Simulation summary

r2SCAN molecular dynamics predicts that the recoil ejection of Br from the surface of Br-for-OH exchanged (1.7 nm⁻²) reconstructed amorphous InGaZnO₄ with OH (Br recoil perpendicular to and away from the surface, site 0.85 Å below the outermost atom, 1 Br–Ga surface bond, cell area 1.16 nm², 0 K) (remark: not checked against measurements; a learned potential made the glass; from the kinematics of one elastic head-on hit from behind, so not a sputtering threshold) has a He ion energy at which the maximum energy transfer equals the threshold recoil energy of 27.1 eV, a Ne ion energy at which the maximum energy transfer equals the threshold recoil energy of 7.65 eV, an Ar ion energy at which the maximum energy transfer equals the threshold recoil energy of 5.54 eV, a Kr ion energy at which the maximum energy transfer equals the threshold recoil energy of 4.93 eV, a Xe ion energy at which the maximum energy transfer equals the threshold recoil energy of 5.24 eV and an electron beam energy at the knock-on threshold of 156 keV.
HISS gives near-interfacial V_O defect with one H atom added, a-HfO₂ on a-SiO₂ (1.5 Å into the a-SiO₂ from interface 1) (remark: one site in one model; shallow levels aren't counted; the passivant doesn't stay bonded at the defect; the defect moves or rebonds away from this site; includes a wider rearrangement of the stack; its depth differs with its charge) an equilibrium trap charge state with EF at Ev of a-HfO₂ of 3 e and a stable charge state with the Fermi level at the conduction band minimum of a-HfO₂ of -1 e.
RPBE + transition-state theory with a kT/h prefactor predicts that a Si dangling bond (backed by three Si, a centre of the Pb family) near the interface of SiO₂ layer on Si₀.₇₅Ge₀.₂₅(110) strained to match silicon in-plane (0.7 Å into the Si0.75Ge0.25 from interface 2, total charge 0, reaction: Si-H + HF → Si-F + H2) (remark: one path at one site in one model; an end point may not be fully relaxed; the products have a lower arrangement; not checked against measurements) has a log10 of the ZPE-corrected reverse rate constant in s⁻¹ at 125 °C of -2.3 and a log10 of the ZPE-corrected reverse rate constant in s⁻¹ at 400 °C of 4.2.
ωB97M-V//ωB97X-D3(BJ) gives the gas-phase protolysis SiH(N(CH3)2)3 + PH3 → CH3N(CH3)Si(N(CH3)2)(PH2)N(CH3)CH3 + H2 a transmission coefficient κ (Eckart tunneling, highest TS, 100 °C) of 3.5, a transmission coefficient κ (Eckart tunneling, highest TS, 200 °C) of 2, a transmission coefficient κ (Eckart tunneling, highest TS, 300 °C) of 1.6 and a transmission coefficient κ (Eckart tunneling, highest TS, 400 °C) of 1.4.
rev-vdW-DF2 gives N₂H₄ adsorbate on Ru(0001) predosed with 1.3 dmbd per square nanometre (1.59 nm² cell, dmbd: 2,3-dimethylbutadiene) (remark: this method missed its lab check on clean surfaces; the clean surface's cell may differ in width) an adsorption energy penalty vs. the clean surface (positive = weaker binding) of 0.27 eV.
DD-PBE0 on HSE06 geometries predicts that the magnesium–sulfur complex (Mg_Si–S_O) in low quartz (SiO₂) (charge -1, spin 1/2, about C1 symmetry, nucleus: O with 1 Si at 1.57 Å and 1 Mg at 1.89 Å, 2.67 Å from the atom with the most spin) has an isotropic hyperfine interaction with the oxygen-17 nucleus of -48.9 MHz, a uniaxial hyperfine constant b of the oxygen-17 nucleus (A∥ = a + 2b) of -14.6 MHz, a ¹⁷O quadrupolar coupling constant CQ of -2.51 MHz and a net unpaired spin inside the atomic Voronoi polyhedron of 0.087 electrons.
RPBE//rev-vdW-DF2 gives RuCl4 adsorbed on Ru/Si-terminated CsCl-type RuSi(110) precovered with 6.2 Cl per nm² (0.97 nm² cell) (remark: the same calculation in rev-vdW-DF2 missed its lab check on clean surfaces; the surface itself rearranges; the layer rearranges into a higher form than its reference, and a lower one may exist; an adsorbed state may be short-lived; the search may have missed a lower arrangement of the layer) an adsorption energy (negative values indicate binding) of 0.84 eV and an adsorption energy penalty vs. the clean surface (positive = weaker binding) of 3.18 eV.
r2SCAN gives Ta diffusion along the Σ9 (114)[1-10] symmetric tilt grain boundary in bcc Mo (remark: this method missed its lab check) a segregation energy, E_seg, with respect to the most stable bulk site in Mo (negative for attraction) of -0.40 eV.
r2SCAN+rVV10 predicts that SiMe3Cl adsorbed on AlN(10-10), with one NH2 on each top Al and one H on each top N (coverage 1.08 per nm², intact) has a net charge of the adsorbed species by Bader partitioning of -0.01 e and an adsorption-induced change in vacuum level, ΔE_vac of 0.01 eV.
r2SCAN with semicore states predicts that a Zn atom (bonded to 4 O at 1.90 to 2.03 Å) (the higher in coupling of 2 such) in a-In-Zn-O (cation ratio In:Zn = 1:3) (non-defective cell, melt-quench realization 7) (remark: such values missed their lab check; a learned potential made the glass; the sign means little, as η is near 1) has a C_Q (e²qQ/h) of ⁶⁷Zn of 16.4 MHz.
r2SCAN gives the arsenic–silicon complex (As_B–Si_B) in cubic BAs (q = -1) (remark: such values missed their lab check, which had only other elements; one k-point can split like atoms by about 0.3 eV) a defect-induced change in the 1s binding energy of one boron atom 5.3 Å from the center of the defect (initial-state model, relative to the perfect crystal) of -0.44 eV.
LAK on r2SCAN geometries gives an O atom (bonded to 2 Ga and 1 Zn; 3.36 Å from the defect) at an O vacancy holding one H (charge -1; as H on metal; the missing O was bonded to 3 Ga; nearest metals Ga at 1.6 Å, Ga at 2.1 Å, Ga at 2.2 Å, Zn at 3.2 Å and Ga at 3.6 Å) in amorphous Ga-Zn oxide (Ga:Zn = 5:1) (remark: such values missed their lab check; a learned potential made the glass; metals trap two of the electrons; the sign means little, as η is near 1) a nuclear quadrupole coupling constant C_Q of ¹⁷O of 4.52 MHz.
r2SCAN + harmonic transition-state theory gives migration of the argon interstitial in orthorhombic TiSi₂ [Fddd, No. 70] (along [001], the direction of fastest diffusion (a ≤ b ≤ c), at the energy minimum Ar displaces one Si atom and sits on its lattice site) (remark: not checked against measurements; the small cell strains the interstitial, raising its energy; the small cell strains the saddle, raising its energy; one saddle of the network is mostly a move of host atoms, with an assumed prefactor; an unconverged hop may be higher; a lower path may have been missed; most of the impurity would be trapped at vacancies, so a measured diffusivity would be lower) a log10 diffusivity (m²/s, T = 100 °C) of -21.1, a log10 diffusivity (m²/s, T = 400 °C) of -14.9, a log10 diffusivity (m²/s, T = 800 °C) of -12.1, a diffusion activation energy Q (from the slope of the Arrhenius plot at 400 °C) of 1.02 eV and a log₁₀[D₀/(m² s⁻¹)] at 400 °C of -7.3.
HSE06 predicts that the iron–lithium complex (Fe_Ga–Li_Ga) in beta-Ga₂O₃ [C2/m, No. 12] (charge 0, spin 5/2, on the Ga site with 4 O at a mean 1.84 Å and the Ga site with 6 O at a mean 2.00 Å, about C1 symmetry, nucleus: Ga with 6 O at 1.92 to 2.09 Å, 5.61 Å from the atom with the most spin) (remark: the isotropic part lacks core polarization) has a smallest-magnitude principal value of the ⁶⁹Ga hyperfine tensor of -12.2 MHz, an intermediate-magnitude principal value of the ⁶⁹Ga hyperfine tensor of -12.4 MHz and a principal value of A(⁶⁹Ga) with the greatest magnitude of -12.8 MHz.
HSE06 on r2SCAN geometries predicts that cubic BN (F-43m) containing 1.3×10²¹ cm⁻³ substitutional Sn on B sites (1.56% site fraction) (neutral dopants arranged periodically, fixed undoped r2SCAN cell, without spin-orbit interaction) (remark: not checked against measurements) has a number of free electrons per dopant atom of 1 and a theoretical band gap Eg of the undoped host of 5.786 eV.
HSE06-D3(BJ)//r2SCAN+rVV10 predicts that the reaction GaCl3(g) → GaCl2* + Cl* (dissociative adsorption; GaCl2 goes to the P atom and Cl to the In atom) at two bonded surface atoms (bare In and bare P) on clean InP(111)A-2×2 (1.80 nm² cell) (remark: not checked against measurements) has an adsorption energy of the reactant before it reacts (negative values mean binding) of -2.36 eV and an E(product, best site found) − E(separated reactants) of -0.51 eV.